We ran r2SCAN on Li4NpTa3N8 in R-3m and found that its unsigned on-site spin magnetic moment (Np, w/ SOC) is 1.51 μ_B and its total spin moment M_spin with spin–orbit coupling (SOC) is 1.87 μB per formula unit.

When the 121Sb Mössbauer spectrum of Al2SbP in I-42d is calculated with r2SCAN+rVV10, the δ(Sb) relative to InSb is 1.58 mm/s, the electric quadrupole interaction parameter eQV_zz for antimony is 0.71 mm/s, the principal component of the electric field gradient at the antimony site is -1.63 ×10²¹ V/m² and the Sb quadrupolar asymmetry parameter ηQ is 0.00.